Formula & Case & Theory & Remark & Result \\
\hline
amorphous In-Ga-Zn-O (In:Ga:Zn = 3:1:2) & O atom (neighbours Zn at 1.89 Å (which has 5 O), Ga at 2.01 Å (5 O), In at 2.13 Å (5 O), Ga at 2.13 Å (5 O); 3.83 Å from the defect) at an O vacancy holding two H (charge 0; as two H on metals; the missing O was bonded to 2 In and 1 Ga; nearest metals In at 1.8 Å, Ga at 2.1 Å, In at 2.4 Å, Ga at 3.1 Å and Zn at 3.4 Å) & HSE06 on r²SCAN geometries & such values missed their lab check; a learned potential made the glass; includes a lasting rearrangement of the glass & oxygen-17 quadrupolar coupling C_Q 2.80 MHz; electric field gradient asymmetry parameter 0.45 \\
amorphous form of In$_2$O$_3$ & O atom (bonded to 3 In; 3.41 Å from the defect) at interstitial H (charge -1; as a hydroxyl; nearest metals In at 2.2 Å, In at 2.4 Å, In at 2.5 Å, In at 3.0 Å and In at 3.4 Å) & DFT-r2SCAN & such values missed their lab check; a learned potential made the glass; it may ionize in a larger cell; metals trap two of the electrons, and in HSE06 such forms are almost never as stable as charge +1 & oxygen-17 quadrupolar coupling C_Q 5.24 MHz; electric field gradient asymmetry parameter 0.62 \\
amorphous In-Ga-Zn-O (In:Ga:Zn = 3:2:1) & O atom (bonded to 3 In and 1 Ga at 1.81 to 2.61 Å), defect-free, quenched sample 1 & DFT-r2SCAN & such values missed their lab check; a learned potential made the glass & oxygen-17 quadrupolar coupling C_Q -3.08 MHz; electric field gradient asymmetry parameter 0.65 \\
a-In-Zn-O (cation ratio In:Zn = 1:1) & O atom (bonded to 3 In; to 3 In and 1 Zn without the defect; 2.95 Å from the defect) at an O vacancy holding two H (charge 0; as two H on metals; the missing O was bonded to 2 In and 1 Zn; nearest metals Zn at 1.9 Å, In at 2.0 Å, In at 2.1 Å, In at 3.1 Å and In at 3.4 Å) & DFT-r2SCAN & such values missed their lab check; a learned potential made the glass; includes a lasting rearrangement of the glass & oxygen-17 quadrupolar coupling C_Q 5.23 MHz; electric field gradient asymmetry parameter 0.49 \\
amorphous InGaZnO4 of low density (4.75 g/cm³) & O atom (bonded to 3 Ga; 3.35 Å from the defect) at an O vacancy (charge +2; the missing O was bonded to 1 In, 1 Ga and 1 Zn; nearest metals In at 2.3 Å, Zn at 2.4 Å, Ga at 2.7 Å, Zn at 2.9 Å and Zn at 3.5 Å) & DFT-r2SCAN & such values missed their lab check; a learned potential made the glass; includes a lasting rearrangement of the glass & oxygen-17 quadrupolar coupling C_Q 2.85 MHz; electric field gradient asymmetry parameter 0.30 \\
a-Ga-Zn-O (cation ratio Ga:Zn = 2:1) & O atom (of a hydroxyl; neighbours Zn at 1.91 Å (which has 4 O), Zn at 1.95 Å (4 O), Zn at 2.07 Å (4 O); H at 1.017 Å; 1.02 Å from the defect) at interstitial H (charge +1; as a hydroxyl; nearest metals Zn at 2.2 Å, Zn at 2.4 Å, Zn at 2.5 Å, Ga at 2.7 Å and Zn at 2.9 Å) & HSE06 on r²SCAN geometries & such values missed their lab check; a learned potential made the glass & oxygen-17 quadrupolar coupling C_Q -3.39 MHz; electric field gradient asymmetry parameter 0.46 \\
a-In-Ga-O (cation ratio In:Ga = 3:1) & O atom (bonded to 2 In and 1 Ga; 3.21 Å from the defect) at interstitial H (charge +1; as a hydroxyl; nearest metals In at 2.6 Å, In at 2.6 Å, Ga at 2.8 Å, In at 2.8 Å and In at 3.2 Å) & HSE06 on r²SCAN geometries & such values missed their lab check; a learned potential made the glass; includes a lasting rearrangement of the glass & oxygen-17 quadrupolar coupling C_Q 5.75 MHz \\
amorphous In-Ga-Zn-O (In:Ga:Zn = 1:3:2) & O atom (bonded to 1 In, 1 Ga and 1 Zn; 3.44 Å from the defect) at interstitial H (charge +1; as a hydroxyl; nearest metals Ga at 2.5 Å, Zn at 2.6 Å, Zn at 2.6 Å, Zn at 2.7 Å and Zn at 2.7 Å) & DFT-r2SCAN & such values missed their lab check; a learned potential made the glass & oxygen-17 quadrupolar coupling C_Q 2.20 MHz; electric field gradient asymmetry parameter 0.75 \\
amorphous In-Ga-Zn-O (In:Ga:Zn = 2:2:1) & O atom (bonded to 1 In and 2 Ga at 1.86 to 2.20 Å), defect-free, quenched sample 3 & r²SCAN with semicore states & such values missed their lab check; a learned potential made the glass & oxygen-17 quadrupolar coupling C_Q 5.79 MHz \\
a-In-Zn-O (cation ratio In:Zn = 5:1) & O atom (bonded to 3 In and 1 Zn; to 4 In and 1 Zn without the defect; 2.93 Å from the defect) at interstitial H (charge -1; as a hydroxyl; nearest metals Zn at 2.4 Å, Zn at 2.5 Å, In at 2.7 Å, In at 2.7 Å and In at 3.5 Å) & HSE06 on r²SCAN geometries & such values missed their lab check; a learned potential made the glass; it may ionize in a larger cell; metals trap two of the electrons, and in HSE06 such forms are almost never as stable as charge +1; includes a lasting rearrangement of the glass; the sign means little, as η is near 1 & oxygen-17 quadrupolar coupling C_Q -1.31 MHz \\
amorphous In-Ga-Zn-O (In:Ga:Zn = 1:2:1) & O atom (bonded to 3 Ga; 3.55 Å from the defect) at an O vacancy holding two H (charge 0; as two H on metals; the missing O was bonded to 1 In, 2 Ga and 1 Zn; nearest metals Zn at 1.9 Å, Ga at 2.0 Å, In at 2.2 Å, Ga at 3.0 Å and Ga at 3.2 Å) & DFT-r2SCAN & such values missed their lab check; a learned potential made the glass; includes a lasting rearrangement of the glass & oxygen-17 quadrupolar coupling C_Q 4.55 MHz; electric field gradient asymmetry parameter 0.39 \\
amorphous In-Ga-Zn-O (In:Ga:Zn = 2:1:1) & O atom (bonded to 3 In and 1 Zn; 2.81 Å from the defect) at an O vacancy holding two H (charge +2; as one H on metal and a hydroxyl; the missing O was bonded to 2 In and 2 Zn; nearest metals Zn at 1.9 Å, In at 2.2 Å, In at 2.2 Å, Zn at 2.6 Å and Zn at 3.5 Å) & HSE06 on r²SCAN geometries & such values missed their lab check; a learned potential made the glass & oxygen-17 quadrupolar coupling C_Q -1.20 MHz \\
amorphous In-Ga-Zn-O (In:Ga:Zn = 5:1:6) & O atom (bonded to 3 In and 1 Zn; 3.32 Å from the defect) at interstitial H (charge -1; as H on metal; nearest metals In at 1.9 Å, Zn at 1.9 Å, Zn at 2.4 Å, In at 2.5 Å and Ga at 3.2 Å) & DFT-r2SCAN & such values missed their lab check; a learned potential made the glass; usually not the lowest form at this charge & oxygen-17 quadrupolar coupling C_Q 1.69 MHz; electric field gradient asymmetry parameter 0.38 \\
amorphous In-Ga-Zn-O (In:Ga:Zn = 1:1:4) & O atom (bonded to 1 In and 3 Zn at 1.97 to 2.19 Å) (the higher in coupling of 2 such), defect-free, quenched sample 2 & LAK on r²SCAN geometries & such values missed their lab check; a learned potential made the glass & oxygen-17 quadrupolar coupling C_Q 2.57 MHz \\
amorphous In-Ga-Zn-O (In:Ga:Zn = 2:1:3) & O atom (bonded to 2 In and 1 Ga; 3.99 Å from the defect) at an O vacancy (charge +2; the missing O was bonded to 1 In, 1 Ga and 2 Zn; nearest metals Zn at 2.1 Å, Zn at 2.1 Å, In at 2.4 Å, Ga at 2.6 Å and In at 3.0 Å) & DFT-r2SCAN & such values missed their lab check; a learned potential made the glass & oxygen-17 quadrupolar coupling C_Q 4.40 MHz; electric field gradient asymmetry parameter 0.39 \\
amorphous form of Ga$_2$O$_3$ & O atom (neighbours Ga at 1.81 Å (which has 4 O), Ga at 1.81 Å (4 O); 2.89 Å from the defect) at an O vacancy (charge 0; the missing O was bonded to 3 Ga; nearest metals Ga at 1.4 Å, Ga at 1.5 Å, Ga at 2.3 Å, Ga at 3.2 Å and Ga at 3.6 Å) & DFT-r2SCAN & such values missed their lab check; a learned potential made the glass & oxygen-17 quadrupolar coupling C_Q 5.23 MHz; electric field gradient asymmetry parameter 0.75 \\
amorphous In-Ga-Zn-O (In:Ga:Zn = 2:1:2) & O atom (bonded to 2 In and 2 Zn; to 3 In and 1 Zn without the defect; 2.55 Å from the defect) at interstitial H (charge -1; as H on metal; nearest metals In at 1.8 Å, Zn at 1.8 Å, In at 3.0 Å, Zn at 3.1 Å and Zn at 3.2 Å) & LAK on r²SCAN geometries & such values missed their lab check; a learned potential made the glass; usually not the lowest form at this charge & oxygen-17 quadrupolar coupling C_Q -4.02 MHz \\
amorphous In-Ga-Zn-O (In:Ga:Zn = 4:1:1) & O atom (bonded to 4 In at 2.09 to 2.46 Å), defect-free, quenched sample 3 & DFT-r2SCAN & such values missed their lab check; a learned potential made the glass & oxygen-17 quadrupolar coupling C_Q 3.66 MHz; electric field gradient asymmetry parameter 0.45 \\
a-In-Ga-O (cation ratio In:Ga = 1:1) & O atom (bonded to 4 In; 3.99 Å from the defect) at interstitial H (charge -1; as H on metal; nearest metals In at 1.9 Å, In at 2.3 Å, In at 2.7 Å, In at 3.2 Å and Ga at 3.4 Å) & HSE06 on r²SCAN geometries & such values missed their lab check; a learned potential made the glass; usually not the lowest form at this charge & oxygen-17 quadrupolar coupling C_Q -2.43 MHz \\
amorphous In-Ga-Zn oxide (In:Ga:Zn = 5:1:3) & O atom (bonded to 1 In, 1 Ga and 2 Zn; 2.97 Å from the defect) at an O vacancy (charge +2; the missing O was bonded to 1 Ga and 2 Zn; nearest metals Zn at 2.4 Å, Ga at 2.5 Å, Zn at 2.7 Å, Zn at 3.0 Å and Zn at 3.4 Å) & HSE06 on r²SCAN geometries & such values missed their lab check; a learned potential made the glass; includes a lasting rearrangement of the glass & oxygen-17 quadrupolar coupling C_Q -1.94 MHz \\
amorphous In-Ga-Zn-O (In:Ga:Zn = 3:1:1) & O atom (bonded to 2 In and 1 Zn; 3.11 Å from the defect) at interstitial H (charge -1; as H on metal; nearest metals In at 1.9 Å, In at 2.0 Å, In at 2.7 Å, Zn at 2.9 Å and In at 3.2 Å) & DFT-r2SCAN & such values missed their lab check; a learned potential made the glass; usually not the lowest form at this charge; includes a lasting rearrangement of the glass & oxygen-17 quadrupolar coupling C_Q 5.08 MHz; electric field gradient asymmetry parameter 0.85 \\
amorphous In-Zn oxide (In:Zn = 1:3) & O atom (bonded to 2 In and 2 Zn at 1.95 to 2.15 Å), defect-free, quenched sample 3 & HSE06 on r²SCAN geometries & such values missed their lab check; a learned potential made the glass; the sign means little, as η is near 1 & oxygen-17 quadrupolar coupling C_Q 2.92 MHz \\